First-principles data

According to r2SCAN+rVV10, glassy Hf$_{19.7}$Si$_{14.9}$O$_{57.5}$N$_{7.8}$ (remark: a learned potential made the glass) has a density of 6.566 g cm⁻³, an E of 121 GPa, a mean cation coordination number of 5.29, an average bond length of 1.968 Å and an energy of formation from the elements of -3.11 eV per atom.
At the r2SCAN+rVV10 level, glassy SiC$_{2.333}$ (ρ = 2.266 g/cm³) (remark: a learned potential made the glass) shows an E of 167 GPa, a mean coordination number (MCN) of 3.39, an average bond length of 1.754 Å, an energy of formation from the elements of 0.518 eV per atom and a P of -2.8 GPa.
At the r2SCAN level, glassy Sn$_{13.1}$Zn$_{11.9}$Al$_{9.1}$Ga$_{5.6}$O$_{60.2}$ (remark: a learned potential made the glass) shows a static dielectric constant of 11.6.
At the r2SCAN level, glassy silicon-selenium (15 at.% Si and 85 at.% Se) (remark: a learned potential made the glass) shows a static dielectric constant of 6.86.
According to r2SCAN+rVV10, glassy germanium-antimony-tellurium-selenium (45 at.% Ge, 8 at.% Sb, 19 at.% Te and 28 at.% Se) (remark: a learned potential made the glass) has a density of 5.173 g cm⁻³, an E of 29.6 GPa, a mean coordination number (MCN) of 3.01, an average bond length of 2.588 Å and an energy of formation from the elements of -0.0326 eV per atom.
At the r2SCAN with HSE06's shift level, glassy Si$_{22.9}$Al$_{14.6}$O$_{51.8}$N$_{10.6}$ (remark: a learned potential made the glass) shows a calculated optical band gap (Tauc) of 5.65 eV and a n (λ = 633 nm) of 1.630.
According to r2SCAN with HSE06's shift, glassy Si$_{24.3}$B$_{12.5}$O$_{55}$N$_{8.2}$ (remark: a learned potential made the glass) has a calculated optical band gap (Tauc) of 6.96 eV and a n (λ = 633 nm) of 1.523.
According to r2SCAN+rVV10, amorphous Si45N30H25 at 2.407 g/cm³ (remark: a learned potential made the glass) has an E of 127 GPa, an average bond length of 1.905 Å, an energy of formation from the elements of -0.477 eV per atom and a P of 1.9 GPa.